HfTiCN (#156), in the HfZrCN lattice; GGA-PBE; average distance from each atom to its closest neighbor 2.288 angstrom; average distance from the Ti site to its 6 nearest neighbors 2.292 angstrom
ZrMoTe₄ (#187); GGA-PBEsol (remark: doubtful: it includes the strain energy of another functional's geometry); formation energy -0.49 eV per atom